We ran PBEsol on HSE06 geometries on a Co interstitial in diamond-cubic Ge (at the measured lattice, charge +1, spin 1, about Td symmetry, nucleus: Ge with 4 Ge at 2.44 to 2.45 Å, 4.98 Å from the atom with the most spin, mean of 4 alike) (remark: the isotropic part lacks core polarization) and found that its a_iso(⁷³Ge) is 1.71 MHz and its ⁷³Ge axial hyperfine parameter b (defined by A∥ = a + 2b) is -0.01 MHz.
We ran PBEsol on HSE06 geometries on Ga on Ge's site next to Si on Ge's site in rutile GeO2 [P42/mnm] (charge 0, spin 1/2, about Cs symmetry, nucleus: Ge with 6 O at 1.83 to 2.05 Å, 2.05 Å from the atom with the most spin) (remark: the isotropic part lacks core polarization) and found that its a_iso(⁷³Ge) is 4.38 MHz and its ⁷³Ge axial hyperfine parameter b (defined by A∥ = a + 2b) is 0.10 MHz.
When C on Si's site next to Ge on Si's site in β-Si3N4 [P63/m] (charge +1, spin 1/2, about C1 symmetry, nucleus: Ge with 4 N at 1.80 to 1.90 Å, part of the defect, 3.34 Å from the atom with the most spin) is calculated with PBEsol on HSE06 geometries (remark: the isotropic part lacks core polarization), the a_iso(⁷³Ge) is 2.20 MHz and the ⁷³Ge axial hyperfine parameter b (defined by A∥ = a + 2b) is -0.12 MHz.
When Ge on C's site next to interstitial C in C [Fd-3m] (charge -1, spin 1/2, about Cs symmetry, nucleus: Ge with 5 C at 1.80 to 2.08 Å, part of the defect, 2.43 Å from the atom with the most spin) is calculated with PBEsol on HSE06 geometries (remark: the isotropic part lacks core polarization), the a_iso(⁷³Ge) is -0.31 MHz and the ⁷³Ge axial hyperfine parameter b (defined by A∥ = a + 2b) is -0.10 MHz.
When Ge on Al's site next to Ge on Al's site in wurtzite AlN [P63mc] (charge +1, spin 1/2, about Cs symmetry, nucleus: Ge with 4 N at 1.82 to 1.89 Å, part of the defect, 3.22 Å from the atom with the most spin) is calculated with PBEsol on HSE06 geometries (remark: this charge is never the stable one; rough, as it's sensitive to the k-mesh; the isotropic part lacks core polarization), the a_iso(⁷³Ge) is -8.39 MHz and the ⁷³Ge axial hyperfine parameter b (defined by A∥ = a + 2b) is -1.18 MHz.
We ran r2SCAN on HSE06 geometries on a Co interstitial in zincblende Si0.5Ge0.5 [F-43m, No. 216] (an ordered alloy, charge +1, spin 1, about Td symmetry, nucleus: Ge with 4 Si at 2.40 Å, 4.86 Å from the atom with the most spin, mean of 4 alike) (remark: the isotropic part lacks core polarization) and found that its a_iso(⁷³Ge) is 1.27 MHz and its ⁷³Ge axial hyperfine parameter b (defined by A∥ = a + 2b) is 0.05 MHz.
We ran PBEsol on HSE06 geometries on a Ga substitutional on Si next to a Ge substitutional on Si in α-quartz SiO2 (charge +1, spin 1, about C1 symmetry, nucleus: Ge with 4 O at 1.70 to 1.83 Å, part of the defect, 1.83 Å from the atom with the most spin) (remark: not a gapped ground state in this method; the isotropic part lacks core polarization) and found that its a_iso(⁷³Ge) is 6.19 MHz and its ⁷³Ge axial hyperfine parameter b (defined by A∥ = a + 2b) is 0.15 MHz.